First-principles data

amorphous HfO2 with 6.7 OH per nm², reaction O-H* + Hf(NMe2)4 → O-Hf(NMe2)3* + HNMe2 (Hf(NMe2)4 = tetrakis(dimethylamido)hafnium) at a full inhibitor layer of FC6H4NH2 (bound by FC6H4NH2 + OH* → C6H5NF* + H2O; 3.3 per nm²), 1.19 nm² cell
functional: HSE06-D3(BJ)//r2SCAN+rVV10
remark: not checked against measurements; a surface atom is drawn up, over an unknown barrier; one patch of a glass that a learned potential made; the inhibitors move aside, over an unknown barrier
reaction energy (from the separated reactants to the adsorbed products): -0.38 eV
reaction energy (from the separated reactants to the separated products): -0.40 eV

amorphous SiO2 with 4.1 OH per nm², reaction O-[C3H9Si]* + ZrCp(NMe2)3 → O-Zr(C5H5)(NMe2)2* + [C3H9Si]NMe2 (ZrCp(NMe2)3 = (cyclopentadienyl)tris(dimethylamido)zirconium) at a full inhibitor layer of (dimethylamino)trimethylsilane (bound by SiMe3(NMe2) + H* → SiC3H9* + C2H7N; 2.8 per nm²), less one molecule per cell,, 1.45 nm² cell
functional: HSE06-D3(BJ)//r2SCAN+rVV10
remark: not checked against measurements; one patch of a glass that a learned potential made; the slab has a lower form
reaction energy (from the separated reactants to the separated products): 0.24 eV

bare TiN(100) slab, reaction Hf(MeCp)2Me2 → Hf(MeCp)Me2* + MeCp* (Hf(MeCp)2Me2 = dimethylbis(methylcyclopentadienyl)hafnium), 1.78 nm² cell
functional: r2SCAN+rVV10
remark: not checked against measurements
reaction energy (from the separated reactants to the adsorbed products): -0.93 eV

bare copper(100), reaction [C4H9S]* + MoCl5 → Cl* + [C4H9S]MoCl4 at a full inhibitor layer of butanethiol (bound by BuSH → C4H9S* + ½ H2; 5.9 per nm²), less one molecule per cell,, 1.01 nm² cell
functional: rev-vdW-DF2//r2SCAN+rVV10
remark: not checked against measurements; the reference layer relaxed to a lower form
reaction energy (from the separated reactants to the separated products): -0.34 eV

bare W(110), reaction C8H18O3P* → C8H18O2P* + O* at a full inhibitor layer of octylphosphonic acid (bound by OctPO3H2 → PC8H18O3* + ½ H2; 5.4 per nm²), 1.48 nm² cell
functional: rev-vdW-DF2//r2SCAN+rVV10
remark: r2SCAN+rVV10 missed its lab check on layers' densities and losses; the products may lie far above their lowest places
reaction energy (to the adsorbed products): -0.26 eV

bare ruthenium(0001), reaction RuO4 → RuO3* + O* at a full inhibitor layer of butanoic acid (bound by nPrCOOH → C4H7O2* + ½ H2; 6.3 per nm²), 1.57 nm² cell
functional: r2SCAN+rVV10
remark: not checked against measurements; the inhibitors move aside, over an unknown barrier
reaction energy (from the separated reactants to the adsorbed products): -3.33 eV